{"compound": "ordered Ge₀.₂₅Si₀.₇₅O₂", "space_group": "C2/m", "system": "using the SnSi₃O₈ cell parameters", "method": "DFT-r2SCAN", "avg. NN distance r_NN [Å]": 1.820, "⟨d_NN⟩ (Ge site, 6-fold coordination) [Å]": 1.918}
{"compound": "HfCuGa", "space_group": "P6̄m2", "system": "using the HfAuGa cell parameters", "method": "DFT-r2SCAN", "avg. NN distance r_NN [Å]": 2.687, "⟨d_NN⟩ (Cu site, 3-fold coordination) [Å]": 2.564}
{"compound": "ordered K₀.₇₅Rb₀.₂₅Br", "space_group": "Cmmm", "system": "using the K₃RbCl₄ cell parameters", "method": "DFT-r2SCAN", "avg. NN distance r_NN [Å]": 3.159, "⟨d_NN⟩ (Br site, 6-fold coordination) [Å]": 3.189}
{"compound": "CoNiGeSi", "space_group": "Pmc21", "system": "on the lattice of PdNiGeSi", "method": "DFT-r2SCAN", "avg. NN distance r_NN [Å]": 2.357, "⟨d_NN⟩ (Co site, 10-fold coordination) [Å]": 2.603}
{"compound": "BaGa2Ge2", "space_group": "I4/mmm", "system": "on the lattice of BaSn2Ge2", "method": "DFT-PBEsol", "avg. NN distance r_NN [Å]": 2.986, "⟨d_NN⟩ (Ga site, 4-fold coordination) [Å]": 2.789}
{"compound": "m-LaNbO₄", "system": "(010) biaxial strain, ε_∥ = +2%, ε_⊥ = 0", "method": "DFT-r2SCAN", "avg. NN distance r_NN [Å]": 1.984, "minimum first-shell coordination distance d_min of O [Å]": 1.858, "maximum distance from O to its first-shell neighbors [Å]": 1.904}
{"compound": "GeSi₆C₇", "space_group": "I4̄m2", "system": "using the SnSi₆C₇ cell parameters", "method": "DFT-r2SCAN", "avg. NN distance r_NN [Å]": 1.923, "⟨d_NN⟩ (Ge site, 4-fold coordination) [Å]": 1.983}
{"compound": "wolframite NiWO₄", "system": "(010) biaxial strain, ε_∥ = +1.5%, ε_⊥ = 0", "method": "DFT-HSE06", "remark": "not the ground state", "avg. NN distance r_NN [Å]": 1.880, "minimum first-shell coordination distance d_min of Ni [Å]": 2.089, "maximum distance from Ni to its first-shell neighbors [Å]": 2.114}
{"compound": "Hf3TiRh2", "space_group": "P4mm", "system": "-2.25% biaxial strain in the (001) plane, other dimensions held", "method": "DFT-r2SCAN", "avg. NN distance r_NN [Å]": 2.740, "minimum first-shell coordination distance d_min of Ti [Å]": 2.671, "maximum distance from Ti to its first-shell neighbors [Å]": 3.493}
{"compound": "2H-NbS₂", "space_group": "P6₃/mmc", "system": "+2.25% shear, axes [11̄00] and [0001]", "method": "r2SCAN+D3(BJ)", "avg. NN distance r_NN [Å]": 2.469, "minimum first-shell coordination distance d_min of S [Å]": 2.469, "maximum distance from S to its first-shell neighbors [Å]": 2.475}
{"compound": "NbTi₃N₄", "space_group": "Pmmm", "system": "using the HfTi₃N₄ cell parameters", "method": "DFT-r2SCAN", "avg. NN distance r_NN [Å]": 2.138, "⟨d_NN⟩ (Nb site, 6-fold coordination) [Å]": 2.191}
{"compound": "Ru₅Ga", "space_group": "Cmmm", "system": "using the Fe₅Ga cell parameters", "method": "DFT-PBEsol", "avg. NN distance r_NN [Å]": 2.385, "mean distance between the Ru site and its first-shell neighbors [Å]": 2.609}
{"compound": "YGaAl₂N₄", "space_group": "Cm", "system": "using the ScGaAl₂N₄ cell parameters", "method": "DFT-r2SCAN", "avg. NN distance r_NN [Å]": 1.897, "⟨d_NN⟩ (Y site, 4-fold coordination) [Å]": 2.124}
{"compound": "Ca₃Zn₃BiAs₂H₃", "space_group": "R3", "system": "using the Ca₃Zn₃BiSb₂H₃ cell parameters", "method": "DFT-r2SCAN", "avg. NN distance r_NN [Å]": 2.110, "⟨d_NN⟩ (As site, 3-fold coordination) [Å]": 2.535}
{"compound": "ordered CdSe₀.₁₂₅Te₀.₈₇₅", "space_group": "P4̄2m", "system": "using the Hg₈SeTe₇ cell parameters", "method": "DFT-PBEsol", "avg. NN distance r_NN [Å]": 2.771, "⟨d_NN⟩ (Cd site, 4-fold coordination) [Å]": 2.800}
{"compound": "ordered GaTe₀.₅Se₀.₅", "space_group": "R3̄m", "system": "+3% shear, axes [112̄0] and [11̄00]", "method": "DFT-PBEsol", "avg. NN distance r_NN [Å]": 2.755, "minimum first-shell coordination distance d_min of Ga [Å]": 2.723, "maximum distance from Ga to its first-shell neighbors [Å]": 2.888}
{"compound": "VSe₂", "space_group": "P6₃mc", "system": "using the VS₂ cell parameters", "method": "rVV10", "avg. NN distance r_NN [Å]": 2.458, "⟨d_NN⟩ (Se site, 3-fold coordination) [Å]": 2.459}
{"compound": "NiCu₂Sn", "space_group": "Amm2", "system": "using the AgCu₂Sn cell parameters", "method": "DFT-r2SCAN", "avg. NN distance r_NN [Å]": 2.641, "⟨d_NN⟩ (Ni site, 12-fold coordination) [Å]": 2.797}
{"compound": "TiCuAl", "space_group": "P4/nmm", "system": "on the lattice of VCuAl", "method": "DFT-r2SCAN", "avg. NN distance r_NN [Å]": 2.530, "⟨d_NN⟩ (Ti site, 14-fold coordination) [Å]": 2.829}
{"compound": "CuAgAl2C2O2Cl8", "space_group": "P1", "system": "+1.5% uniaxial strain along [010], other dimensions held", "method": "r2SCAN+D3(BJ)", "avg. NN distance r_NN [Å]": 1.864, "minimum first-shell coordination distance d_min of O [Å]": 1.125, "maximum distance from O to its first-shell neighbors [Å]": 1.131}
{"compound": "CdZn₅S₄Se₂", "space_group": "P3m1", "system": "+1.12% shear, axes [112̄0] and [11̄00]", "method": "DFT-HSE06", "avg. NN distance r_NN [Å]": 2.390, "minimum first-shell coordination distance d_min of Cd [Å]": 2.529, "maximum distance from Cd to its first-shell neighbors [Å]": 2.574}
{"compound": "Al₆N₂P₃As", "space_group": "P3m1", "system": "using the Ga₆N₂P₃As cell parameters", "method": "DFT-r2SCAN", "avg. NN distance r_NN [Å]": 2.160, "mean distance between the Al site and its first-shell neighbors [Å]": 2.248}
{"compound": "Ga7As4Sb3", "space_group": "R3m", "system": "on the lattice of Al7As4Sb3", "method": "DFT-r2SCAN", "avg. NN distance r_NN [Å]": 2.512, "⟨d_NN⟩ (Ga site, 4-fold coordination) [Å]": 2.554}
{"compound": "ordered Ge₀.₂₅Si₀.₇₅", "space_group": "Cc", "system": "+3% uniaxial deformation along [100], cell otherwise fixed", "method": "DFT-r2SCAN", "avg. NN distance r_NN [Å]": 2.351, "minimum first-shell coordination distance d_min of Si [Å]": 2.320, "maximum distance from Si to its first-shell neighbors [Å]": 2.474}
{"compound": "MoRu₂Ni₂", "space_group": "I4mm", "system": "+4.5% shear, axes [001] and [110]", "method": "DFT-r2SCAN", "avg. NN distance r_NN [Å]": 2.528, "minimum first-shell coordination distance d_min of Ru [Å]": 2.506, "maximum distance from Ru to its first-shell neighbors [Å]": 2.813}
{"compound": "CaYRh2", "space_group": "Fm-3m", "system": "on the lattice of CaYPt2", "method": "DFT-r2SCAN", "avg. NN distance r_NN [Å]": 3.002, "⟨d_NN⟩ (Rh site, 8-fold coordination) [Å]": 3.002}
{"compound": "LaSc₃N₄", "space_group": "P4̄3m", "system": "using the YSc₃N₄ cell parameters", "method": "DFT-r2SCAN", "avg. NN distance r_NN [Å]": 2.133, "⟨d_NN⟩ (La site, 4-fold coordination) [Å]": 2.327}
{"compound": "PbGaAlSe₄", "space_group": "P4/nbm", "system": "using the PbGaAlS₄ cell parameters", "method": "DFT-HSE06", "avg. NN distance r_NN [Å]": 2.482, "⟨d_NN⟩ (Se site, 2-fold coordination) [Å]": 2.381}
{"compound": "RuPt", "space_group": "P4/mmm", "system": "using the FePt cell parameters", "method": "DFT-r2SCAN", "avg. NN distance r_NN [Å]": 2.684, "⟨d_NN⟩ (Ru site, 12-fold coordination) [Å]": 2.700}
{"compound": "ordered Sc₀.₅Ga₀.₅N", "space_group": "C2/m", "system": "using the ScInN₂ cell parameters", "method": "DFT-PBEsol", "avg. NN distance r_NN [Å]": 2.195, "⟨d_NN⟩ (Ga site, 6-fold coordination) [Å]": 2.261}
{"compound": "Ta₃AlC", "space_group": "Cmcm", "system": "using the Ta₃GaC cell parameters", "method": "DFT-r2SCAN", "avg. NN distance r_NN [Å]": 2.275, "⟨d_NN⟩ (Al site, 8-fold coordination) [Å]": 2.701}
{"compound": "PbBi₂S₄", "space_group": "R3̄m", "system": "using the CaBi₂S₄ cell parameters", "method": "r2SCAN+rVV10", "avg. NN distance r_NN [Å]": 2.807, "⟨d_NN⟩ (Pb site, 6-fold coordination) [Å]": 2.927}